DFT results

According to DFT-r2SCAN, Sc6SiP2S3 (space group No. 12) has an electrons per atom (filled shells, Sc 3d) of 1.9, a band centre from the Fermi level (filled shells, Sc 3d) of -3.28 eV, an electrons per atom (filled shells, Si 3p) of 3.3, a band centre from the Fermi level (filled shells, Si 3p) of -2.08 eV, an electrons per atom (filled shells, P 3p) of 4.1 and a band centre from the Fermi level (filled shells, P 3p) of -3.45 eV.
At the r2SCAN+rVV10 level, AgTa2S4 (space group P-3m1) shows a colour CIELAB (L*) of 63, a colour CIELAB (a*) of -2, a colour CIELAB (b*) of -5 and a colour CIELAB (C*) of 6.